Au6GeBi2 (P-3m1, #164), (0001) surface, film 17.4 angstroms in thickness
functional: PBEsol
work function: 4.8 eV

Co4Pd5PtNi2 (P1)
functional: HSE06
magnetization M: 1.0 μB per atom

Ti10Si7 (P-31m, #162), Va(Ti) (q = 0) center (site 2 of 3), 34-atom cell, Si-rich growth conditions
functional: r²SCAN+D3(BJ)-ATM
energy of formation: 1.9 eV

LaAg2Zn2, film, in (100) orientation,, thickness ≈ 8 Å, indices referred to the ordered cell, Cu substituted for the outermost Ag
functional: HISS
remark: doubtful
density of electronic states g(E) within roughly 0.2 eV on either side of the Fermi level: 0.425 states/eV per atom

Ir5Sn7 (I4mm, #107), Co(Ir) center (9-fold site), 1 out of 15
functional: LDA
remark: doubtful: it includes the strain energy of another functional's geometry
substitution energy E_sub: 0.4 eV

Mg3Ir2CuIn3 (P-62m, #189), Li(Mg) center, 1 out of 9
functional: PBEsol
substitution energy E_sub: 0.3 eV

Sn4AsSeS2 (P2/m, #10), As(Se) (q = 0) center, supercell size: 32 atoms
functional: HSE06
density of electronic states g(E) within roughly 0.4 eV on either side of the Fermi level: 0.297 states/eV per atom

D024 TiPd3 (P6_3/mmc, #194)
functional: r²SCAN+SOC
density of electronic states g(E) within roughly 0.4 eV on either side of the Fermi level: 0.451 states/eV per atom

In3Se4 (C2/m, #12), (110) surface, film 11.4 angstroms in thickness
functional: PET-OMat-S (machine-learned potential)
surface energy per unit area: 0.1 J/m^2

Nb3Mo3SnGe (R3, #146), N(i) (q = 0) center, supercell size: 32 atoms
functional: SG4
density of electronic states g(E) within roughly 0.4 eV on either side of the Fermi level: 0.470 states/eV per atom

ScAgSn2Se4 (P2/m)
functional: PBEsol
calculated electronic gap between occupied and empty levels: 0.015 eV

FeCo4Ni2Pd (Pm)
functional: BEEF-vdW
density of electronic states g(E) within roughly 0.4 eV on either side of the Fermi level: 1.057 states/eV per atom
spin polarization P close to the Fermi level: -71.43 %
largest local magnetic moment (spin contribution): 2.728 μB

Ga5Al3N7P (P3m1, #156), Ge(Ga) center (site 3 of 5), 1 out of 15
functional: r²SCAN
a-axis length: 3.243 Å
unit cell dimension c: 21.28 Å
average nearest-neighbor distance at the 4-coordinate dopant site: 1.918 Å
relative change in volume per atom: 0.692 %

NdIr2Ge2 (P4/nmm, #129)
functional: PBEsol
magnetization M: 0.0 μB per atom

CrPd3Au (C2/c)
functional: PBEsol
remark: not the ground state
magnetization M: 0.7 μB per atom

Nb2WSi4Ge2 (C2)
functional: PBEsol
mean atomic volume: 15 Å3/atom